{"formula": "CuRu2Co", "sg": "#123", "xc": "PBEsol+DMFT", "highest long-lived on-site d-electron moment in the paramagnetic (PM) phase [Bohr magnetons]": 0.461, "maximum instantaneous local moment of a d shell [Bohr magnetons]": 1.585, "ratio of the quasiparticle effective mass to the band mass": 1.500}
{"formula": "Hg4CdSe3STe", "sg": "#20", "case": "(010) in-plane biaxial strain of +2%, no out-of-plane cell relaxation", "xc": "Stillinger-Weber (force field)", "E_strain [meV/atom]": 7.680, "average in-plane stress (tensile positive) [GPa]": 2.101}
{"formula": "cubic ZrBaO3", "case": "initial space group P4/mbm", "xc": "GGA-PBEsol", "density ρ [g/cm^3]": 6.277, "mean nearest-neighbor separation [angstrom]": 2.264, "lattice constant a [angstrom]": 4.182, "min. NN distance for Zr [angstrom]": 2.091, "experiment": "density 6.26 g/cm³ (cubic, theoretical (X-ray) density), a = 4.193 Å (cubic perovskite)"}
{"formula": "Mg4KAs3", "sg": "#123", "xc": "GW (G₀W₀@HSE06)", "computed band gap [eV]": 2.05}
{"formula": "PdMoTiHf", "sg": "#99", "xc": "mBEEF", "density of states within about 0.2 eV of the Fermi energy [states/eV per atom]": 0.620, "mean magnitude of the group velocity on the Fermi surface [10⁵ m/s]": 3.816}
{"formula": "Al4In2As3P3", "sg": "#156", "case": "(0001) in-plane biaxial strain of +1.5%, no out-of-plane cell relaxation", "xc": "HSE", "computed minimum direct band gap [eV]": 1.752, "m_h* (harmonic average over directions) [m0]": 0.290, "E_strain [meV/atom]": 5.702, "average in-plane stress (tensile positive) [GPa]": 2.546}
{"formula": "MgSn3C4N8", "sg": "R-3m", "xc": "PET-MAD-S 1.6 (machine-learned potential)", "V/N [A^3/atom]": 14.8}
{"formula": "SnO", "sg": "#87", "case": "(100)-plane biaxial strain: -1.2%", "xc": "r2SCAN+rVV10", "c-axis length [angstrom]": 3.220, "density ρ [g/cm^3]": 5.328, "mean nearest-neighbor separation [angstrom]": 2.105, "shortest O–neighbor distance in the first coordination shell [angstrom]": 2.103, "first-shell O bond distance (max.) [angstrom]": 2.124, "lattice strain Δd/d_0 of the (100) planes [%]": 1.171, "experiment": "unstrained SnO (tetragonal, P4/nmm): density 6.446 g/cm³"}
{"formula": "RbCrSe2", "sg": "R-3m", "case": "on the lattice of CsCrSe2", "xc": "GGA-PBEsol", "maximum spin magnetic moment on a single atom [Bohr magnetons]": 3.026, "magnetocrystalline anisotropy energy (positive for an easy axis) [meV/atom]": 0.010, "K_MCA (> 0 for an easy axis) [MJ/m³]": 0.065, "μ_orb of the most magnetic element [Bohr magnetons]": 0.001}
{"formula": "YBO2Se", "sg": "#36", "case": "-1.2% uniaxial deformation along [010]", "xc": "B1WC", "computed minimum direct band gap [eV]": 3.874}
{"formula": "Fr5BrClI3", "sg": "#1", "case": "P1-type order, 40% pairs of dissimilar atoms", "xc": "r²SCAN", "energy relative to the Cm ordering with 37% unlike pairs [meV/atom]": 0.066}
{"formula": "TiKRbCl6", "sg": "#82", "xc": "GGA-PBEsol", "bulk elastic modulus [GPa]": 14}
{"formula": "Ge3Cl4Br2", "sg": "P-3m1", "case": "on the lattice of Sn3Cl4Br2", "xc": "SCAN+rVV10", "m_h* (harmonic average over directions) [m0]": 1.715}
{"formula": "Ru2Ge3", "sg": "#15", "xc": "HSE", "computed minimum direct band gap [eV]": 1.027, "experiment": "Ru2Ge3 (high-temperature, P-4c2): band gap 0.34 eV (thermal gap)"}
{"formula": "K2NiF4-type Ca2SiO4", "case": "at p = 16 GPa", "xc": "rMS-RPBEl", "computed band gap [eV]": 4.80}
{"formula": "Si2PN3", "sg": "#4", "xc": "M11-L", "absorption edge at α = 10 μm⁻¹ [eV]": 3.221, "589 nm reflectivity [%]": 21.55, "index of refraction at 589 nm": 2.733, "k at 589 nm": 0.000, "index of refraction at 193 nm": 2.681, "k at 193 nm": 1.617}
{"formula": "Cd4GeTe5", "sg": "R-3m", "xc": "SevenNet-l3i5 (machine-learned potential)", "V/N [A^3/atom]": 28.5}
{"formula": "Mn8CrVAl6", "sg": "#139", "xc": "GGA-PBEsol", "remark": "doubtful", "density ρ [g/cm^3]": 6.083, "mean nearest-neighbor separation [angstrom]": 2.485, "lattice constant a [angstrom]": 4.014, "c-axis length [angstrom]": 23.86, "first-shell ⟨d⟩ at the Al site [angstrom]": 2.650}
{"formula": "RhNiTi4", "sg": "#123", "xc": "r2SCAN-L", "remark": "doubtful: the average over energy may be far from the value at the Fermi level itself, and can even change the other way", "density of states within about 0.2 eV of the Fermi energy [states/eV per atom]": 0.697}
{"formula": "double perovskite CoFeLa2O6", "sg": "#148", "case": "under uniaxial strain of -2.25% in the [0001] direction, other dimensions fixed", "xc": "r²SCAN", "maximum spin magnetic moment on a single atom [Bohr magnetons]": 3.921, "E_strain [meV/atom]": 6.342, "σ (uniaxial, tension positive) [GPa]": -7.603}
{"formula": "Ti4Ba3SrO12", "sg": "#38", "case": "fixed SrPb3Ti4O12 cell", "xc": "LDA", "computed band gap [eV]": 1.77}
{"formula": "Rh5V4Nb", "sg": "#123", "case": "+1.2% uniaxial deformation along [100]", "xc": "r²SCAN", "c-axis length [angstrom]": 18.27, "density ρ [g/cm^3]": 9.653, "mean nearest-neighbor separation [angstrom]": 2.641, "shortest Nb–neighbor distance in the first coordination shell [angstrom]": 2.745, "first-shell Nb bond distance (max.) [angstrom]": 2.825, "average transverse strain [%]": -0.331}
{"formula": "Ge2SeTe", "sg": "Pmn21", "case": "+2.4% biaxial strain in the (010) plane, other dimensions held", "xc": "evGW0@r2SCAN", "computed minimum direct band gap [eV]": 1.177}
{"formula": "Al3Co2RhHf3", "sg": "#189", "xc": "HSE", "remark": "doubtful: it relaxed to a cell whose proportions differ from the given one's by over 8%", "E_f [eV/atom]": -0.60}